Calculations on an In atom (bonded to 6 O at 2.06 to 2.30 Å) in a-InGaZnO4 obtained at a quenching rate of 270 K ps⁻¹ (pristine, quenched model 2) with LAK on r²SCAN geometries (remark: such values missed their lab check, which had only other elements; a learned potential made the glass) yield a ¹¹⁵In quadrupole coupling C_Q (eQV_zz/h) of 180 MHz.
With HSE06 on r²SCAN geometries, we obtain for an In atom (bonded to 5 O; to 6 O without the defect; 2.58 Å from the defect) at interstitial H (charge +1; as a hydroxyl; nearest metals Ga at 2.3 Å, Zn at 2.5 Å, In at 2.6 Å, In at 2.9 Å and Ga at 2.9 Å) in amorphous In-Ga-Zn-O (In:Ga:Zn = 1:3:6) (remark: such values missed their lab check, which had only other elements; a learned potential made the glass) a ¹¹⁵In quadrupole coupling C_Q (eQV_zz/h) of 211 MHz.
With LAK on r²SCAN geometries, we obtain for an In atom (bonded to 5 O at 2.02 to 2.42 Å) in amorphous In-Ga oxide (In:Ga = 1:1) (defect-free, quenched sample 1) (remark: such values missed their lab check, which had only other elements; a learned potential made the glass) a ¹¹⁵In quadrupole coupling C_Q (eQV_zz/h) of 304 MHz.
Calculations on an In atom (bonded to 6 O; 3.98 Å from the defect) at an O vacancy (charge +2; the missing O was bonded to 1 In, 1 Ga and 2 Zn; nearest metals Zn at 2.3 Å, In at 2.7 Å, Zn at 2.7 Å, Ga at 2.9 Å and Ga at 3.3 Å) in amorphous In-Ga-Zn-O (In:Ga:Zn = 3:1:2) with HSE06 on r²SCAN geometries (remark: such values missed their lab check, which had only other elements; a learned potential made the glass) yield a ¹¹⁵In quadrupole coupling C_Q (eQV_zz/h) of 320 MHz.
Calculations on an In atom (bonded to 5 O; 3.32 Å from the defect) at interstitial H (charge +1; as a hydroxyl; nearest metals In at 2.7 Å, In at 2.7 Å, In at 2.8 Å, In at 3.1 Å and In at 3.3 Å) in In2O3 (amorphous) with r²SCAN (remark: such values missed their lab check, which had only other elements; a learned potential made the glass; includes a lasting rearrangement of the glass) yield a ¹¹⁵In quadrupole coupling C_Q (eQV_zz/h) of 357 MHz and an asymmetry ηQ of the quadrupole coupling tensor of 0.84.
Calculations on an In atom (bonded to 6 O; to 5 O without the defect; 3.31 Å from the defect) at an O vacancy (charge +2; the missing O was bonded to 3 In and 1 Ga; nearest metals Ga at 2.1 Å, In at 2.5 Å, In at 2.5 Å, In at 2.7 Å and In at 3.3 Å) in amorphous In-Ga-Zn-O (In:Ga:Zn = 3:1:1) with LAK on r²SCAN geometries (remark: such values missed their lab check, which had only other elements; a learned potential made the glass) yield a ¹¹⁵In quadrupole coupling C_Q (eQV_zz/h) of 256 MHz.
With HSE06 on r²SCAN geometries, we obtain for an In atom (bonded to 5 O; to 6 O without the defect; 2.69 Å from the defect) at an O vacancy (charge 0; the missing O was bonded to 3 In and 1 Zn; nearest metals Zn at 1.8 Å, In at 2.0 Å, In at 2.5 Å, In at 2.7 Å and Zn at 2.8 Å) in In-Zn-O in the amorphous phase (In:Zn at. ratio 1:1) (remark: such values missed their lab check, which had only other elements; a learned potential made the glass; the sign means little, as η is near 1) a ¹¹⁵In quadrupole coupling C_Q (eQV_zz/h) of 223 MHz.
Calculations on an In atom (bonded to 5 O; 3.20 Å from the defect) at an O vacancy holding one H (charge +1; as H on metal; the missing O was bonded to 2 In and 1 Ga; nearest metals Ga at 2.0 Å, In at 2.4 Å, In at 2.7 Å, In at 3.1 Å and In at 3.3 Å) in amorphous In-Ga-Zn-O (In:Ga:Zn = 10:1:1) with HSE06 on r²SCAN geometries (remark: such values missed their lab check, which had only other elements; a learned potential made the glass) yield a ¹¹⁵In quadrupole coupling C_Q (eQV_zz/h) of -304 MHz.
With HSE06 on r²SCAN geometries, we obtain for an In atom (with a share of the trapped electrons; neighbours O at 2.14, 2.16, 2.20 and 2.42 Å; nearest metal In at 2.80 Å; 2.84 Å from the defect) at interstitial H (charge -1; as a hydroxyl; nearest metals In at 2.5 Å, In at 2.8 Å, In at 2.8 Å, In at 3.1 Å and In at 3.4 Å) in In-Zn-O in the amorphous phase (In:Zn at. ratio 2:1) (remark: such values missed their lab check, which had only other elements; a learned potential made the glass; metals trap two of the electrons, and in HSE06 such forms are almost never as stable as charge +1; includes a lasting rearrangement of the glass) a ¹¹⁵In quadrupole coupling C_Q (eQV_zz/h) of -338 MHz and an asymmetry ηQ of the quadrupole coupling tensor of 0.07.
With LAK on r²SCAN geometries, we obtain for an In atom (bonded to 6 O; 3.81 Å from the defect) at an O vacancy (charge +2; the missing O was bonded to 2 In and 2 Zn; nearest metals Zn at 1.8 Å, Zn at 2.4 Å, In at 2.6 Å, Zn at 2.6 Å and In at 2.7 Å) in In-Zn-O in the amorphous phase (In:Zn at. ratio 1:3) (remark: such values missed their lab check, which had only other elements; a learned potential made the glass) a ¹¹⁵In quadrupole coupling C_Q (eQV_zz/h) of -113 MHz.
Calculations on an In atom (bonded to 5 O; 3.98 Å from the defect) at an O vacancy holding one H (charge +1; as H on metal; the missing O was bonded to 1 In and 3 Zn; nearest metals Zn at 1.6 Å, Zn at 2.3 Å, In at 2.3 Å, Zn at 2.9 Å and Zn at 3.6 Å) in In-Zn-O in the amorphous phase (In:Zn at. ratio 1:2) with r²SCAN (remark: such values missed their lab check, which had only other elements; a learned potential made the glass; includes a lasting rearrangement of the glass) yield a ¹¹⁵In quadrupole coupling C_Q (eQV_zz/h) of 202 MHz and an asymmetry ηQ of the quadrupole coupling tensor of 0.38.
With r²SCAN, we obtain for an In atom (neighbours O at 2.16, 2.18, 2.19 and 2.25 Å; H at 1.78 Å; nearest metal Ga at 2.93 Å; 1.78 Å from the defect) at an O vacancy holding two H (charge 0; as two H on metals; the missing O was bonded to 2 In and 1 Zn; nearest metals In at 2.0 Å, Zn at 2.3 Å, In at 2.4 Å, Ga at 2.8 Å and Ga at 3.4 Å) in amorphous In-Ga-Zn-O (In:Ga:Zn = 3:2:1) (remark: such values missed their lab check, which had only other elements; a learned potential made the glass) a ¹¹⁵In quadrupole coupling C_Q (eQV_zz/h) of -283 MHz and an asymmetry ηQ of the quadrupole coupling tensor of 0.39.
Calculations on an In atom (bonded to 5 O at 2.08 to 2.22 Å) in amorphous In-Ga-Zn oxide (In:Ga:Zn = 4:2:3) (defect-free, quenched sample 1) with r²SCAN with semicore states (remark: such values missed their lab check, which had only other elements; a learned potential made the glass; the sign means little, as η is near 1) yield a ¹¹⁵In quadrupole coupling C_Q (eQV_zz/h) of -171 MHz.
Calculations on an In atom (bonded to 5 O at 2.02 to 2.27 Å) (the higher in coupling of 2 such) in amorphous In-Ga-Zn oxide (In:Ga:Zn = 2:2:1) (defect-free, quenched sample 4) with LAK on r²SCAN geometries (remark: such values missed their lab check, which had only other elements; a learned potential made the glass) yield a ¹¹⁵In quadrupole coupling C_Q (eQV_zz/h) of 282 MHz.
Calculations on an In atom (bonded to 5 O; 3.88 Å from the defect) at interstitial H (charge -1; as H on metal; nearest metals Zn at 1.7 Å, Ga at 1.7 Å, Zn at 2.3 Å, Zn at 2.7 Å and Ga at 3.1 Å) in amorphous In-Ga-Zn-O (In:Ga:Zn = 4:1:1) with HSE06 on r²SCAN geometries (remark: such values missed their lab check, which had only other elements; a learned potential made the glass; usually not the lowest form at this charge; the sign means little, as η is near 1) yield a ¹¹⁵In quadrupole coupling C_Q (eQV_zz/h) of 52 MHz.
With HSE06 on r²SCAN geometries, we obtain for an In atom (bonded to 6 O at 2.11 to 2.38 Å) in amorphous In-Ga-Zn-O (In:Ga:Zn = 2:1:2) (pristine, quenched model 2) (remark: such values missed their lab check, which had only other elements; a learned potential made the glass) a ¹¹⁵In quadrupole coupling C_Q (eQV_zz/h) of 154 MHz.
Calculations on an In atom (with a share of the trapped electrons; neighbours O at 2.19, 2.24, 2.25 and 2.55 Å; nearest metal Ga at 2.64 Å; 3.01 Å from the defect) at interstitial H (charge -1; as a hydroxyl; nearest metals Ga at 2.5 Å, In at 2.5 Å, Ga at 2.5 Å, Ga at 2.8 Å and In at 2.9 Å) in In-Ga-O in the amorphous phase (In:Ga at. ratio 1:5) with HSE06 on r²SCAN geometries (remark: such values missed their lab check, which had only other elements; a learned potential made the glass; metals trap two of the electrons, and in HSE06 such forms are almost never as stable as charge +1; the sign means little, as η is near 1) yield a ¹¹⁵In quadrupole coupling C_Q (eQV_zz/h) of 383 MHz and an asymmetry ηQ of the quadrupole coupling tensor of 0.97.
With r²SCAN, we obtain for an In atom (bonded to 6 O at 2.14 to 2.28 Å) in In-Ga-O in the amorphous phase (In:Ga at. ratio 3:1) (pristine, quenched model 3) (remark: such values missed their lab check, which had only other elements; a learned potential made the glass) a ¹¹⁵In quadrupole coupling C_Q (eQV_zz/h) of 204 MHz and an asymmetry ηQ of the quadrupole coupling tensor of 0.23.
With r²SCAN, we obtain for an In atom (bonded to 5 O and 1 H; to 6 O without the defect; 1.92 Å from the defect) at an O vacancy holding one H (charge +1; as H on metal; the missing O was bonded to 2 In, 1 Ga and 1 Zn; nearest metals Ga at 1.8 Å, In at 2.1 Å, Zn at 2.5 Å, In at 2.5 Å and In at 3.6 Å) in amorphous In-Ga-Zn-O (In:Ga:Zn = 2:3:1) (remark: such values missed their lab check, which had only other elements; a learned potential made the glass; the sign means little, as η is near 1) a ¹¹⁵In quadrupole coupling C_Q (eQV_zz/h) of 172 MHz and an asymmetry ηQ of the quadrupole coupling tensor of 0.96.
With LAK on r²SCAN geometries, we obtain for an In atom (bonded to 6 O; 3.53 Å from the defect) at an O vacancy holding two H (charge +2; as one H on metal and a hydroxyl; the missing O was bonded to 4 In; nearest metals In at 2.1 Å, In at 2.2 Å, In at 2.3 Å, In at 2.6 Å and In at 3.6 Å) in amorphous In-Ga oxide (In:Ga = 2:1) (remark: such values missed their lab check, which had only other elements; a learned potential made the glass) a ¹¹⁵In quadrupole coupling C_Q (eQV_zz/h) of -129 MHz.
Calculations on an In atom (bonded to 5 O at 2.10 to 2.20 Å) in In-Ga-O in the amorphous phase (In:Ga at. ratio 1:2) (pristine, quenched model 1) with r²SCAN (remark: such values missed their lab check, which had only other elements; a learned potential made the glass) yield a ¹¹⁵In quadrupole coupling C_Q (eQV_zz/h) of 148 MHz and an asymmetry ηQ of the quadrupole coupling tensor of 0.67.
Calculations on an In atom (bonded to 5 O; 3.73 Å from the defect) at an O vacancy (charge 0; the missing O was bonded to 1 In and 2 Ga; nearest metals Ga at 1.6 Å, Ga at 1.6 Å, In at 2.1 Å, Zn at 3.2 Å and In at 3.2 Å) in amorphous In-Ga-Zn-O (In:Ga:Zn = 2:1:1) with LAK on r²SCAN geometries (remark: such values missed their lab check, which had only other elements; a learned potential made the glass; the sign means little, as η is near 1) yield a ¹¹⁵In quadrupole coupling C_Q (eQV_zz/h) of -273 MHz.
Calculations on an In atom (bonded to 6 O at 2.09 to 2.41 Å) in amorphous In-Ga-Zn-O (In:Ga:Zn = 1:1:4) (pristine, quenched model 2) with LAK on r²SCAN geometries (remark: such values missed their lab check, which had only other elements; a learned potential made the glass) yield a ¹¹⁵In quadrupole coupling C_Q (eQV_zz/h) of -112 MHz.
With HSE06 on r²SCAN geometries, we obtain for an In atom (bonded to 6 O at 2.04 to 2.26 Å) in amorphous In-Ga-Zn-O (In:Ga:Zn = 1:1:2) (pristine, quenched model 1) (remark: such values missed their lab check, which had only other elements; a learned potential made the glass) a ¹¹⁵In quadrupole coupling C_Q (eQV_zz/h) of -166 MHz.